Compound	Symmetry	Case	Method	Density of states within about 0.4 eV of the Fermi level [states/eV per atom]
Hf3ZrN	Pm-3m	neutral hafnium monovacancy (V_Hf), 35-atom cell	PBEsol	0.905
Mg5Pd	P31m	neutral Mg vacancy (next to 10 Mg and 2 Pd), 72-atom cell	HSE06	0.344
Ba5Pd2Bi	Fmmm	neutral palladium interstitial (Pd_i), 32-atom cell	PBEsol	0.776
BaMgAg	Pnma	-	r²SCAN	0.672